DFT results

Calculations on Al4 Fe5 Si1 (space group P4/mmm) with SevenNet-0 (machine-learned potential) yield a lowest optical phonon frequency at Γ (imaginary shown as negative) of 65.87 cm-1.
With PBEsol, we obtain for C1 Si5 (space group P-6m2) (uniaxially strained by -2% along [1-100]) a lowest optical phonon frequency at Γ (imaginary shown as negative) of 63.06 cm-1.
With PET-OMat-S (machine-learned potential), we obtain for D022 niobium trialuminide (space group I4/mmm) (uniaxially strained by -1% along [100]) a lowest optical phonon frequency at Γ (imaginary shown as negative) of 175.0 cm-1.
With MACE-MPA-0 (machine-learned potential), we obtain for Yb4Sb2O (space group I4/mmm) a lowest optical phonon frequency at Γ (imaginary shown as negative) of 64.20 cm-1.
With MACE-MPA-0 (machine-learned potential), we obtain for B2 La1 O1 Rh2 (space group I4/mmm) a lowest optical phonon frequency at Γ (imaginary shown as negative) of 89.88 cm-1.
With PBEsol, we obtain for TiPt4Al3 (space group I4/mmm) a lowest optical phonon frequency at Γ (imaginary shown as negative) of 16.93 cm-1.
With PBEsol, we obtain for Cu1 I2 Rb3 (space group Immm) (in the Rb3AuI2 lattice) a lowest optical phonon frequency at Γ (imaginary shown as negative) of 33.70 cm-1.
With PET-OMAD-S (machine-learned potential), we obtain for Si3 Sn2 (space group Imm2) (at 6 GPa) a lowest optical phonon frequency at Γ (imaginary shown as negative) of 22.47 cm-1.